Calculated properties

According to r2SCAN+rVV10, monoclinic BiSc₂Se₃I₃ (P2₁/m) has a calculated Eg of 1.71 eV.
According to DFT (r2SCAN), ZrCrGe (P4/nmm) has an average volume per atom of 17.3 Å³/atom.